DFT results

compound & symmetry & case & functional & remark & result \\
\hline
Mg$_{2}$N$_{3}$P & Cmc2$_{1}$ & +2% (100) biaxial strain & DFT-PBEsol & without LO-TO splitting & highest zone-center phonon frequency 972 cm-1 \\
Al$_{2}$PbPtSr & Fmm2 & - & N12 & - & density of states within about 0.4 eV of the Fermi level 0.356 states/eV per atom \\